Formula	Case	Method	Remark	Result
solution-phase oxidation of the Si-Si linkage of SiH(OSiH₃)(SiH₃)-SiH₃ (a molecular cluster representing silicon's native oxide) by H₂O₂ together with HF in water	stepwise oxidation mechanism, with 3 additional explicit waters, etchant as a preformed complex at 1 M	r2SCAN-D4/SMD//B3LYP-D4	this method missed its lab check; in ωB97M-V/SMD it lies below a neighboring minimum, so is no barrier from that side	ΔG(separated reactants → TS1) for Si-O formation with 2 H transfers at 25 °C 63.8 kJ/mol
the aqueous cleavage of the Si-N bond of SiF3-NHBH2 (a cluster model of SiBN) by water (helped by H3PO4)	3 further explicit waters, etchant at 1 mol/L, associative path	ωB97M-V/SMD//B3LYP-D4	this method missed its lab check; no saddle was found, so a constrained structure stands in for it	ΔG_TS1 relative to the sum of the isolated reactants (Si–O bond making, T = 25 °C) 50.3 kJ/mol
Si-C cleavage by F⁻(aq) in SiF₃-C(SiH₃)₃ (cluster model for SiC or SiCO)	3 additional explicit water molecules, 1 M etchant, associative mechanism	r2SCAN-D4/SMD//B3LYP-D4	this method missed its lab check; no saddle was found, so a constrained structure stands in for it; in ωB97M-V/SMD it lies below a neighboring minimum, so is no barrier from that side	ΔG_TS1 relative to the sum of the isolated reactants (Si–F bond making, T = 25 °C) 35.0 kJ/mol
aqueous-phase scission of the silicon–germanium bond in SiF₃-Ge(SiH₃)₃ (a molecular model for SiGe) by the F⁻ ion	3 additional explicit water molecules, 1 M etchant, associative mechanism	PBE0-D3(BJ)/SMD//B3LYP-D4	this method missed its lab check; no saddle was found, so a constrained structure stands in for it	ΔG_TS1 relative to the sum of the isolated reactants (Si–F bond making, T = 25 °C) 33.6 kJ/mol
aqueous oxidation of the Si-Si bond of SiF3-SiH2BH3⁻ (a cluster model of boron-doped silicon) by peracetic acid	stepwise oxidative pathway, 1 M etchant, 3 added explicit waters	LC-ωPBE-D3(BJ)/SMD//B3LYP-D4	this method missed its lab check; in ωB97M-V/SMD it lies below a neighboring minimum, so is no barrier from that side	Gibbs free energy of the first transition state (Si-O bond formation and H transfer) relative to the separated reactants at 25 °C 49.7 kJ/mol
hydrolysis of the Si–O bond of Si(OH)₃-OH in aqueous solution	pure water, 2 explicit water molecules added, via the associative pathway	ωB97M-V/C-PCM//B3LYP-D4	this method missed its lab check; in ωB97M-V/SMD it lies below a neighboring minimum, so is no barrier from that side	ΔG(separated reactants → TS1) for Si-O formation with 2 H transfers at 25 °C 103.4 kJ/mol; G_rel of the second TS (Si–O bond rupture with 2 H transfers, 25 °C, isolated reactants = 0) 103.9 kJ/mol
NH₃-assisted hydrolysis of the Si–H bond in SiF₃-H in aqueous solution	3 additional explicit water molecules, 1 M etchant, associative mechanism	DLPNO-CCSD(T)/CBS//B3LYP-D4 plus ωB97M-V/SMD solvation	this method missed its lab check; no saddle was found, so a constrained structure stands in for it; in ωB97M-V/SMD it lies below a neighboring minimum, so is no barrier from that side	ΔG(separated reactants → TS1) for Si-O formation with 2 H transfers at 25 °C 34.9 kJ/mol
reaction in which H₂O₂ in water oxidizes the gallium–phosphorus bond of the GaP model cluster GaCl₂(H₂O)-PH₂	stepwise oxidative pathway, 1 M etchant, 3 added explicit waters	r2SCAN-D4/SMD//B3LYP-D4	this method missed its lab check; includes the metal's uptake of water; the metal may hold too few waters	G_rel of the first TS (H transfer) at 25 °C, referenced to the free reactants 41.6 kJ/mol; Gibbs energy of the first intermediate relative to the separated reactants, with the bond whole and no new group other than water on the metal, 25 °C 8.1 kJ/mol; relative free energy ΔG of transition state 2 (Ga–O bond making accompanied by 3 H transfers) at 25 °C with the separated reactants taken as zero 40.3 kJ/mol; ΔG of the second intermediate vs. separated reactants (bond intact, new ligand other than H2O on the metal, 25 °C) 6.0 kJ/mol; Gibbs free energy of TS3 relative to separated reactants, P-O formation with Ga-P and O-O cleavage and H transfer, at 25 °C 36.6 kJ/mol